- hafnium dibromide, 2D form: HSE electron affinity (EA) 3.39 eV
- WMoS2Te2, 2D form: GGA-PBE (remark: doubtful) electron affinity (EA) 4.89 eV
- ordered W0.5Mo0.5S2, 2D form, -1% biaxial strain in its plane: LDA electron affinity (EA) 4.25 eV
- hafnium diselenide, 2D form, +0.5% biaxial strain in its plane: GGA-PBE electron affinity (EA) 5.56 eV
- SnSSe, 2D form: GGA-PBEsol (remark: doubtful) electron affinity (EA) 5.39 eV
- GST124, 2D form: GGA-PBE (remark: doubtful) electron affinity (EA) 4.08 eV
- BiSbTe3, 2D form: HSE (remark: doubtful) electron affinity (EA) 4.17 eV
- ZrSnS4, 2D form: GGA-PBE electron affinity (EA) 6.22 eV
- As2SeS2, 2D form, -2% biaxial strain in its plane: HSE electron affinity (EA) 3.35 eV
- tin monoxide, 2D form: rSCAN electron affinity (EA) 2.46 eV
- tungsten dioxide, 2D form: revPBE electron affinity (EA) 4.99 eV
- TiSnS4, 2D form: GGA-PBE electron affinity (EA) 6.33 eV
- ordered In0.5Ga0.5Te, 2D form: PBE+D3 electron affinity (EA) 3.95 eV
- MoS2, sheet, on the lattice of MoSe2: PW91 electron affinity (EA) 5.01 eV
- zirconium diselenide, 2D form: GGA-PBEsol electron affinity (EA) 5.60 eV
- SnBiSbTe4, 2D form: LDA electron affinity (EA) 4.68 eV
- WMoS2Se2, 2D form, +1.5% biaxial strain in its plane: GGA-PBE electron affinity (EA) 4.18 eV
- GeSb2Se2Te2, 2D form, +1.2% biaxial strain in its plane: LDA (remark: doubtful) electron affinity (EA) 5.67 eV
- Zr3Cl4F2, 2D form, +0.75% uniaxial strain in its plane, at right angles to a shortest lattice vector: HSE06@PBE electron affinity (EA) 2.45 eV
- As4Se4BrClI2, 2D form, +1.5% uniaxial strain along a shortest lattice vector: HSEsol (remark: doubtful: the k-points may have missed a band edge, or a crossing of bands) electron affinity (EA) 4.06 eV
- vanadium diselenide, 2D form, +2% biaxial strain in its plane: HSE (remark: doubtful: the run may have ended in a false, metastable or unconverged electronic or spin state) electron affinity (EA) 5.63 eV
- Sn2GeMgO4, 2D form: GGA-PBEsol (remark: doubtful) electron affinity (EA) 2.14 eV
- Sb2Se2Te, 2D form, -1.5% biaxial strain in its plane: LAK (remark: doubtful) electron affinity (EA) 4.53 eV
- SnGeSb4Te8, sheet, -0.8% uniaxial strain in its plane, at right angles to a shortest lattice vector: HSE (remark: doubtful) electron affinity (EA) 4.94 eV